Q: What does hybrid DFT (HSE06) give for In$_8$Pd$_3$PtZr$_4$ (No. 139) (remark: doubtful: it includes the strain energy of another functional's geometry)?
A: The formation energy from the elements is -0.58 eV/atom.

Task: estimate the DFT (PBEsol) result for Ni$_2$RhSc$_3$Sn$_3$ (No. 189) (remark: without LO-TO splitting).
Answer: maximum zone-center phonon frequency (no LO-TO splitting) 253 1/cm

Task: estimate the optB88-vdW result for GaIn$_2$N$_5$Sc$_2$(010) surface (No. 71) (9.1 Å thick film).
Answer: computed bandgap 0.77 eV

Q: What does SevenNet-l3i5 (machine-learned potential) give for BaPtGa (P4/nmm)?
A: The G$_{VRH}$ is 12.36 GPa, the polycrystalline Young's modulus (Hill) is 34.58 GPa, the elastic tensor component C$_{11}$ is 76.50 GPa, the elastic tensor component C$_{12}$ is 38.30 GPa, the elastic tensor component C$_{13}$ is 52.81 GPa and the elastic tensor component C$_{33}$ is 79.89 GPa.

Task: estimate the DFT (r2SCAN) result for CoMoNb$_2$ (No. 225).
Answer: electronic density of states near the Fermi level (within about 0.4 eV) 0.630 states/eV per atom, DOS spin polarization near E$_F$ 33.55 % and highest spin moment of any atom 1.491 μB

Task: estimate the N12-SX result for CdFrP(100) surface (No. 129) (9.0 Å thick film) (remark: doubtful: it includes the strain energy of another functional's geometry).
Answer: surface formation energy 0.36 J/m²

Task: estimate the HSE12 result for Ag$_2$Ba$_2$CaS$_4$(010) surface (No. 12) (6.1 Å thick film).
Answer: computed bandgap 0.73 eV

Q: What does PBEsol+DMFT give for CaMn$_2$NP (No. 63)?
A: The largest long-lived d-shell local moment in the paramagnetic state is 2.226 μB and the highest instantaneous on-site magnetic moment of the d electrons is 2.844 μB.

Task: estimate the DFT (r2SCAN) result for Ba$_4$In$_2$Se$_3$Te$_5$ (No. 1).
Answer: electronic density of states near the Fermi level (within about 0.4 eV) 0.095 states/eV per atom

Task: estimate the hybrid DFT (HSE06) result for a neutral scandium-on-copper antisite defect (Sc$_\text{Cu}$) (site 3 of 3) in CaCu$_9$Sc$_2$ (No. 12) (36-site supercell, all Δμ = 0 relative to the elemental phases) (remark: doubtful: it includes the strain energy of another functional's geometry).
Answer: formation energy E$_f$ 0.70 eV

Q: What does DFT (PBEsol) give for the (010) surface of Fe6PdNi5 (Cmmm) (15.9 Å film)?
A: The electron work function is 4.73 eV.

Q: What does hybrid DFT (HSE06) give for the (010) surface of LaZrNbN3 (P21/m) (9.9 Å film)?
A: The electron work function is 3.14 eV.